r2SCAN predicts that the (100) surface of Cr2B (space group I4/mcm) (10.2 Å film) (remark: doubtful) has a surface energy of 3.62 J/m².

r2SCAN predicts that W substituting for Mo in ZrMoSi (space group Pnma) (12.5% W) has a density of states within about 0.4 eV of the Fermi level of 0.424 states/eV per atom.

HSE06 predicts that a Li substitutional on Cr in TaCr₂ (space group #227) (1/16 substitution) has a density of states within about 0.4 eV of the Fermi level of 0.451 states/eV per atom.

r2SCAN predicts that thortveitite-type manganese(II) pyrovanadate has a magnetic moment of 0.91 μB per atom.

r2SCAN+rVV10 gives a NiCu₂Al₃(101) slab (space group #123) (film thickness 11.2 Å) a surface energy of 1.94 J/m².

HSE06 gives a (110) thin film of Hf₄C₃N (~11 Å thick ({100} of the parent cubic lattice), outermost C replaced by Ge) a theoretical band gap of 0.00 eV.

HSE06 predicts that the (100) surface of Ca2Pd6Sb (space group C2/m) (9.5 Å film) has a density of states within about 0.2 eV of the Fermi level of 0.360 states/eV per atom.

PBEsol gives the (11-20) surface of Cd3STe2 (space group P3m1) (11.1 Å film) an ionization energy of 5.39 eV.

HSE06 predicts that a LaOH(110) slab (space group #216) (film thickness 6.0 Å) has a distance between the film's outermost nuclei of 4.553 Å and a shortest distance between two atoms of 2.308 Å.

r2SCAN predicts that CdSn₃Te₄ (space group #123) has a density of states within about 0.4 eV of the Fermi level of 0.151 states/eV per atom.

SCAN+rVV10 predicts that a Ti₂RhC(112̄0) slab (space group #166) (film thickness 8.9 Å) has a density of states within about 0.2 eV of the Fermi level of 0.619 states/eV per atom.

HISS+SOC gives the (001) surface plane of dihafnium nitride (Hf₂N) (space group #58) (film thickness 6.4 Å) (remark: doubtful: it includes the strain energy of another functional's geometry) a surface energy of 2.63 J/m².

PBEsol predicts that K₂H₄CdCr₂O₁₀ (space group #2) has a formation energy of -1.64 eV per atom.

HSE06 predicts that an InGa₂As₂Sb(100) slab (space group #44) (film thickness 4.2 Å) (remark: doubtful: it includes the strain energy of another functional's geometry) has a surface energy of 0.41 J/m².

r2SCAN predicts that a PtZnIn(110) slab (space group #216) (film thickness 10.9 Å) has a surface energy of 1.00 J/m².

HISS predicts that a Cl substitutional on O (5-fold site) in perovskite YTiO₃ (1/24 substitution) has a theoretical widest gap near the Fermi level of 1.573 eV, a theoretical gap between filled and empty levels of 1.212 eV, a net spin moment of the cell of 9 μB and a largest spin moment on one atom of 1.182 μB. In experiments on undoped YTiO3 (Pnma), the band gap is 1.0 eV (Mott gap, approximate).